Calculated properties

r²SCAN gives an In atom (bonded to 6 O at 2.11 to 2.29 Å) (the lower in coupling of 2 such) in amorphous indium-gallium oxide (3:1 In:Ga) (undefected host, quenched structure no. 5) (remark: such values missed their lab check, which had only other elements; a learned potential made the glass) a ¹¹⁵In nuclear quadrupole coupling constant (C_Q) of 115 MHz and an EFG asymmetry parameter η of 0.52.
transition-state theory on r²SCAN+rVV10 predicts that the reaction Si-O + HBr → Si-Br + H-O of one molecule with one Si-O bond in non-crystalline Si4O5N2 (at one 1.64 Å bond selected for low transition-state and product energies, attacked Si coordinated by 3 O and 1 N, leaving O by 2 Si, Si–O–Si angle 94°) (remark: not checked against measurements; a learned potential made the glass; may be several orders of magnitude too high; rough, as the saddle's unstable mode wasn't resolved; no tunnelling or back reaction) has a common logarithm of the rate constant in s⁻¹ at T = 25 °C, given a molecule neighboring the bond of 5.2 and a log10 of the number of reactions per bond per second at 25 °C when equilibrated with the gas at 1 bar of 4.5.
r²SCAN gives W hopping between interstitial positions in hexagonal V2AlC (vanadium aluminum carbide) (P63/mmc, #194) (remark: a structure wasn't relaxed in its final electronic state) a W magnetic moment at the saddle point of 0 μ_B, a relaxation volume at the saddle point of 21.1 Å³, a shortest W-Al interatomic distance at the saddle point of 2.37 Å and a shortest W-V interatomic distance at the saddle point of 2.47 Å.
r²SCAN predicts that GaAlAs2 (P-4m2) with Mg on 6.25% of the Al sites (6.8×10²⁰ cm⁻³) (ordered alloy, periodic array of neutral dopants, at the undoped r2SCAN lattice) (remark: not checked against measurements) has an average relative lattice constant change expected on relaxing the supercell of 0.158 %, a relative c-axis expansion expected on cell optimization of 0.217 %, a lattice strain perpendicular to the c axis upon cell relaxation of 0.129 %, a ratio of linear lattice strain to dopant concentration, ε/N of 2.31 Å³ and a theoretical bandgap variation arising from impurity-induced lattice strain alone of -0.017 eV.
r²SCAN predicts that an O atom (bonded to 3 Ga; 2.77 Å from the defect) at an O vacancy (charge +2; the missing O was bonded to 3 Ga; nearest metals Ga at 2.6 Å, Ga at 2.7 Å, Ga at 2.8 Å, Ga at 3.0 Å and Ga at 3.4 Å) in amorphous gallium-zinc oxide (5:1 Ga:Zn) (remark: such values missed their lab check; a learned potential made the glass) has a NQCC C_Q for ¹⁷O of 6.10 MHz and an EFG asymmetry parameter η of 0.45.
r²SCAN+rVV10 gives the ligand transfer F* + BBr3 → Br* + BFBr2, which hands Br to a top Ga atom (originally bonded to 5 F) on GaF3(01-12) at its fivefold site (2.01 nm² cell) (remark: the saddle may be that of another motion) a change in zero-point energy from the adsorbed state to the transition state of 0.00 eV and a ΔZPE‡ (separated reactants → TS) of 0.03 eV.
r²SCAN+rVV10 gives initially bare Ir(100), after adsorbing 10.2 Br per nm² (1.18 nm² cell) (remark: from a provisional projection) a bond-averaged Br-Ir ICOHP for added Br atoms with Ir coordination number 1 of -3.24 eV and a mean bromine–iridium bond order (ICOBI) for added bromine bound to 1 Ir of 0.52.
RPBE//rev-vdW-DF2 gives the reaction RuF5* + AlH2* → RuF4* + AlH2F* on Al/Ru-terminated RuAl(110) (remark: this method puts whole depositions too far uphill) a ΔE of reaction with adsorbates at infinite separation of -2.60 eV.
r²SCAN+rVV10 on rescaled r²SCAN geometries gives O migration by the interstitial mechanism in TaSi2 (P6222) (remark: not checked against measurements; reaching this path from the most stable site may cost more) a classical energy barrier to three-dimensional migration (no ZPE) of 0.70 eV and a 3D diffusion barrier with r2SCAN zero-point correction of 0.69 eV.
CCSD(T)//ωB97X-D3(BJ) gives the gas-phase dissociative electron attachment e⁻ + Ru(dmae) → Ru⁻ + dmae (dmae: 2-dimethylaminoethoxo) (remark: not checked against measurements; a ground state's spin is unsure; spin-contaminated; an atom's spin-orbit lowering may be too small) a thermochemical threshold Eth(0 K) of 2.40 eV.
r²SCAN on r²SCAN+rVV10 geometries predicts that an N atom (bonded to 2 C and W, and to Ti of the surface) of intact adsorbed W(NtBu)2(NMe2)2 on bare C54-TiSi2(001) (coverage 0.64 per nm²) (remark: the thin slab distorts; the surface is metastable, as it has a lower form; partly dissociated, with a bond stretched by over 18%; a bond of the surface opens) has a ground-state QTAIM charge of N of -1.25 e, a Bader charge on N in the core-hole state, including the charge of the hole of -1.20 e and a number of electrons gained by the adsorbate on core-hole formation from Bader analysis, which overestimates the charge transfer of 0.64.
HSE06-D3(BJ)//r²SCAN+rVV10 with a ωB97M-V cluster correction predicts that the reaction O-SiMe(NMe2)2* + H2O → O-SiMe(NMe2)(OH)* + HNMe2 (co-reactant's ligand exchange; following O-H* + SiMe(NMe2)3 → O-SiMe(NMe2)2* + HNMe2; the grafted Si is bonded to one O of the surface) on (101)-oriented alpha-cristobalite SiO2 with a silanol number of 4.9 OH/nm2 (all single silanols) (A_cell = 1.63 nm²) (remark: not checked against measurements) has an E_ads before reaction (negative = bound) of -0.72 eV and a ΔE_rxn (separated reactants → separated products) of -0.19 eV.
ωB97M-V/SMD//B3LYP-D4 predicts that the aqueous oxidation of the In-P bond of In(OH)2(H2O)-PH2 (a cluster model of InP) by Cl2 (3 further explicit waters, etchant at 1 mol/L, multistep oxidation) (remark: this method missed its lab check; no saddle was found, so a constrained structure stands in for it; includes the metal's uptake of water; the metal may hold too few waters) has an electronic energy of the first transition state relative to the separated reactants (P-Cl forms and Cl-Cl breaks) of -68.5 kJ/mol.
r²SCAN gives a single additional Mo atom in orthorhombic RhSi (rhodium silicide) (Pnma, #62) (Rh-site kick-out, with the displaced Rh kept in the cell) a Bader charge on Mo of 0.50 e, a μ(Mo) of 0.68 μ_B, a relaxation volume of 23.1 Å³, a minimum Mo-Si distance of 2.46 Å and a minimum Mo-Rh distance of 2.61 Å.
harmonic transition-state theory on RPBE//rev-vdW-DF2 predicts that the reaction SiCl4* → SiCl3* + Cl* on Ni/Si-terminated NiSi(111) precovered with 1.9 (Cp) per nm² (slab cell with a surface area of 1.54 nm²) (remark: the saddle is mainly another motion than the bond's breaking; may be too fast, as any rise to the separated fragments isn't counted) has a base-10 logarithm of the reaction probability per incident gas molecule at 300 °C, if not blocked by the layer of -12.9.
HSE06-D3(BJ)//r²SCAN+rVV10 predicts that the etch step Cl2(g) → Cl (on 1 As) + Cl (on 1 Ga) (Cl2 breaking its Cl-Cl bond) on bare In0.5Ga0.5As(110) slab (A_cell = 1.46 nm²) (remark: not checked against measurements; the alloy is an ordered stand-in) has a barrier height above the first point on the reaction path of 0.08 eV, a transition-state energy relative to the separated reactants of -0.44 eV and an activation energy of the reverse reaction of 2.45 eV.